DFT results

Crystal; Case; Functional; Remark; ⁷¹Ga NMR quadrupolar coupling parameter C_Q [MHz]
low-density non-crystalline InGaZnO₄ (mass density 5.53 g/cm³); Ga atom (bonded to 4 O at 1.83 to 1.85 Å), pristine structure from quench run 4; r2SCAN with semicore states; "such values missed their lab check; a learned potential made the glass"; -9.1